Simulation summary

HfTiGe2Si2 in F222 by r²SCAN -> DOS within ~0.4 eV of E_F 0.322 states/eV per atom
SnS2 in I-42d by HSE06@PBE -> calculated band-gap energy 2.9 eV; vs observed: SnS2 (hexagonal, P-3m1): band gap = 2.3 eV
RbCu4S3 in P4/mmm, neutral Cu vacancy, supercell size: 32 atoms by LDA (remark: doubtful) -> DOS within ~0.4 eV of E_F 0.505 states/eV per atom
GaBSb2 in R3m, neutral Ga vacancy, 28-atom supercell, referenced to the pure elements by PBE (remark: doubtful: it includes the strain energy of another functional's geometry) -> E_form -0.2 eV
Cd2Zn3S4Se in R3m, (11-20) surface, 6.0 Å film by PBE -> ionization potential 6.0 eV
Bi3Sb3Se8S, ultrathin sheet by PBE -> ionization potential 5.6 eV
body-centered cubic Ta (110), 7.0 Å thick film by PBEsol -> work function Φ 4.9 eV; vs observed: work function = 4.8 eV (bcc, single crystal, (110) face, thermionic emission)
β-GaSe, ultrathin sheet, 1L by r2SCAN+D3(BJ) (remark: doubtful: it includes the strain energy of another functional's geometry) -> E_f -0.6 eV atom⁻¹
ordered NiGe0.5Si0.5, slab model of the (100) surface, approx. thickness 9 Å, Ti instead of the outermost Ge by r²SCAN -> DOS within ~0.2 eV of E_F 0.421 states/eV per atom
Co2ZnGe (110) in Fm-3m, 8.0 Å thick film by LDA (VWN) -> DOS within ~0.2 eV of E_F 0.822 states/eV per atom
ordered Al0.25In0.25Ga0.5Sb0.25As0.75 in Pm by PBEsol -> average volume per atom 25 Å³ per atom
Cs2RbAgF6 in Fm-3m by PBEsol (remark: doubtful: the average over energy may be far from the value at the Fermi level itself, and can even change the other way) -> DOS within ~0.4 eV of E_F 0.542 states/eV per atom
ordered Sc0.5Al0.5N in Cm, neutral Sc vacancy (site 2 of 3), supercell size: 36 atoms by r²SCAN -> average outward displacement of the defect's nearest neighbors 0.068 Å, maximum host-atom displacement Δr_max 0.193 Å
PtNiSi2 in P4mm, (110) surface, 9.2 Å film by vdW-DF2 -> calculated band-gap energy 0.0 eV
MgHg4S5 in R3m by PET-OMAD-S (machine-learned potential) -> G_H 14.63 GPa, Young's modulus (Voigt–Reuss–Hill average) 40.48 GPa, elastic tensor component C11 83.53 GPa, elastic tensor component C12 48.58 GPa, elastic tensor component C13 42.46 GPa, elastic tensor component C33 87.51 GPa
NiFe in P-6m2 by PBEsol -> lattice parameter along the a axis 2.468 Å, lattice constant c 4.060 Å, mass density 8.878 g cm⁻³, mean nearest-neighbor separation 2.468 Å, minimum interatomic distance 2.468 Å; vs observed: NiFe (tetrataenite, P4/mmm): density = 8.28 g/cm³